First-principles data

Fe2GeMn4Si [P-4m2], biaxial ε_∥ = -2.4%, (001) plane / PBEsol+DMFT / largest persistent d-electron local moment in the paramagnet 2.395 μB / largest instantaneous d-electron local moment 2.813 μB